Computed values

| compound | symmetry | method | incompressibility [GPa] |
|---|---|---|---|
| SrCaYAgSe4 | P2/m | PBEsol | 58 |
| ordered In0.2Al0.8As0.2P0.2Sb0.6 | Cm, No. 8 | PBEsol | 59 |